Calculated properties

Formula	Functional	Remark	Result
V3Si on amorphous ZrO2	r²SCAN	a learned potential made the glass	vacuum WF of the gate electrode with the dielectric removed 3.751 eV; work of separation W$_{sep}$ without relaxation 3.052 J m⁻²
Sr(001)/Ta-terminated ε-Fe2N-structured Ta$_2$N(0001) interface	r2SCAN+rVV10	-	work of separation 1.95 J m⁻²; work of adhesion (limited to the metal's work of cohesion) 0.84 J m⁻²; Young's contact angle 0 deg; interfacial distance 2.85 Å
film of PdCoO$_2$ on ZnO(0001)	r²SCAN	-	interfacial energy per unit area (γ$_{int}$) -0.08 J m⁻²
P-6m2 TaN(10-10) on Fm-3m Li3Sb(100)	r2SCAN+rVV10 with HSE06 band edges	this method failed a lab check: a barrier's change between two metals on one substrate	n-type Schottky barrier height 1.20 eV; p-type Schottky barrier height -0.17 eV
Y3Tl on amorphous SiO2	r2SCAN with HSE06 band edges	a learned potential made the glass; doubtful	p-type Schottky barrier height 5.973 eV
LaCd(110)/CdAs$_2$O$_6$(10$\bar{1}$1)	r2SCAN+rVV10 with HSE06 band edges	this method failed a lab check: a barrier's change between two metals on one substrate	n-type Schottky barrier height 0.12 eV; p-type Schottky barrier height 4.10 eV
C2/m Nb6C5(11-1) on P42/nmc HfO2(101)	r2SCAN+rVV10 with HSE06 band edges	this method failed a lab check: a barrier's change between two metals on one substrate	n-type Schottky barrier height 1.82 eV; p-type Schottky barrier height 4.48 eV
Ta(100)/ScN(100) interface	r2SCAN+rVV10	-	minimum distance across the interface d$_{min}$ 2.08 Å; interface dipole potential step ΔV 1.14 eV
monolayer phosphorene on Fe(110)	r2SCAN+rVV10	the sheet didn't stay whole	ideal work of separation (unrelaxed) 3.857 J m⁻²; interlayer distance 1.782 Å; contact work function 5.061 eV; shift of the vacuum level caused by the 2D overlayer -0.564 eV
NiGe(001)/Bi$_2$SiO$_5$(100)	r2SCAN+rVV10 with HSE06 band edges	this method failed a lab check: a barrier's change between two metals on one substrate	p-type Schottky barrier height 2.43 eV
Ag$_3$PO$_4$(110)/SiC(110) [F$\bar{4}$3m] interface	r2SCAN+rVV10	-	work of separation 2.36 J m⁻²; minimum distance across the interface d$_{min}$ 1.70 Å; interface dipole potential step ΔV -0.89 eV
Pnma Sr2Sn(001) on I-42d MgGeAs2(110)	r2SCAN+rVV10	-	work of separation 1.22 J m⁻²; minimum distance across the interface d$_{min}$ 2.66 Å; interface dipole potential step ΔV -1.63 eV
BaAg$_5$(10$\bar{1}$0)/rhombohedral CuAlO$_2$(01$\bar{1}$2)	r2SCAN+rVV10 with HSE06 band edges	this method failed a lab check: a barrier's change between two metals on one substrate	n-type Schottky barrier height 0.98 eV; p-type Schottky barrier height 2.52 eV
Ru(0001) on BaWO4(101) (scheelite structure)	r2SCAN+rVV10	this method failed a lab check: a work of adhesion's change between two substrates	work of separation 0.68 J m⁻²; work of adhesion (limited to the metal's work of cohesion) 0.68 J m⁻²; Young's contact angle 142 deg
CaW on amorphous Al2O3	r2SCAN with HSE06 band edges	a learned potential made the glass; doubtful	p-type Schottky barrier height 5.038 eV
RuO$_2$(100)/Bi$_2$Sn$_2$O$_7$(110) interface	r2SCAN+rVV10	-	minimum distance across the interface d$_{min}$ 1.98 Å; interface dipole potential step ΔV 0.73 eV
Pd5In3 on 6H-SiC(0001)	r2SCAN with HSE06 band edges	this method failed its lab check	n-type Schottky barrier height 1.37 eV; p-type Schottky barrier height 1.54 eV
film of WN on GaP(001)	r2SCAN with HSE06 band edges	this method failed its lab check	n-type Schottky barrier height 0.60 eV; p-type Schottky barrier height 1.63 eV
film of TiNi on 3C-SiC(110)	r²SCAN	-	interfacial energy per unit area (γ$_{int}$) 1.46 J m⁻²
film of MgGa$_2$ on AlGaAs$_2$(001)	r²SCAN	-	interfacial energy per unit area (γ$_{int}$) 0.54 J m⁻²
TbHg(111)/Ca$_5$P$_3$O$_{12}$F(0001) interface	r2SCAN+rVV10	-	minimum distance across the interface d$_{min}$ 2.26 Å; interface dipole potential step ΔV 0.72 eV
film of ScIr$_2$ on AlN(10$\bar{1}$0)	r2SCAN with HSE06 band edges	this method failed its lab check	n-type Schottky barrier height 2.90 eV; p-type Schottky barrier height 2.71 eV
film of TiPt$_8$ on ZnO(0001)	r²SCAN	-	interfacial energy per unit area (γ$_{int}$) 0.95 J m⁻²
Nb on amorphous HfSiO4	r²SCAN	a learned potential made the glass	vacuum WF of the gate electrode with the dielectric removed 3.687 eV; work of separation W$_{sep}$ without relaxation 2.272 J m⁻²
Cu(001)/zinc blende-structured BP(110) interface	r2SCAN+rVV10	-	interfacial distance 1.85 Å
1L WSi$_2$N$_4$ on an Al(111) electrode	r2SCAN+rVV10 with HSE06 band edges	this method failed a lab check: a barrier's change between two contacts, against spectra	n-type Schottky barrier height 0.80 eV; p-type Schottky barrier height 1.895 eV
film of La$_4$Rh$_3$ on 3C-SiC(110)	r2SCAN with HSE06 band edges	this method failed its lab check	n-type Schottky barrier height 0.55 eV; p-type Schottky barrier height 1.67 eV
CaMg$_2$N$_2$(0001)/SrTa$_4$O$_{11}$(11$\bar{2}$0) heterojunction	r2SCAN+rVV10 with HSE06 band edges	-	valence band offset ΔE$_v$ (positive if lower in the substrate) 2.12 eV; conduction band offset ΔE$_c$ (positive if lower in the substrate) 0.52 eV
TiAlN$_2$(110) [rock salt (100)]/KDyS$_2$(10$\bar{1}$4) interface	r2SCAN+rVV10	this method failed a lab check: work of separation	work of separation 0.65 J m⁻²
Ia-3 Mg3P2(110) on P31c Ge3N4(10-10)	r2SCAN+rVV10	-	work of separation 1.83 J m⁻²; minimum distance across the interface d$_{min}$ 1.72 Å; interface dipole potential step ΔV -0.05 eV
film of V$_3$Pd on AlGaN$_2$(10$\bar{1}$0)	r2SCAN with HSE06 band edges	this method failed its lab check	n-type Schottky barrier height 1.57 eV; p-type Schottky barrier height 2.62 eV
tetragonal HfO$_2$(101)/RbNdS$_2$(0001) interface	r2SCAN+rVV10	-	work of separation 0.19 J m⁻²; minimum distance across the interface d$_{min}$ 3.09 Å; interface dipole potential step ΔV 0.38 eV